According to HSE06@PBE, ordered Ge0.75Si0.25O2 (space group C2, #5) has a calculated largest energy gap near the Fermi level of 5.819 eV and a calculated E_LUMO − E_HOMO of 5.819 eV.